[r²SCAN] Cu substituting for Si at the Σ9 (221)[11̄0] symmetric tilt grain boundary of fluorite CoSi₂, 2.36 solute atoms per nm²: d_min(Cu-Si) = 2.25 Å, d_min(Cu-Co) = 2.29 Å, net atomic charge of the Cu solute from Bader analysis = -0.19 e, solute-induced expansion normal to the boundary (relative to the clean boundary) = -0.05 Å